First-principles data

* silicon-rich a-SiN:H ([H] = 13 at.%, cell composition Si52N56H16), reaction Si-N + HCl → Si-Cl + H-N of one molecule with one Si-N bond, at one 1.76 Å bond picked for a low transition state, with the attacked Si bonded to 3 N and 1 Si, and the leaving N to 3 Si at angles of 106° and 117° to the bond, with the molecule beside it, before it reacts: r²SCAN+rVV10 (remark: the glass is a bond-switching model) Si(attacked)–N(leaving) distance 1.76 Å, d(Si–Cl) between the attacked atom and the Cl from the molecule 4.68 Å, distance d(Cl–H) between the molecule's Cl and the H being transferred 1.30 Å, distance between the leaving N and the transferred H 4.14 Å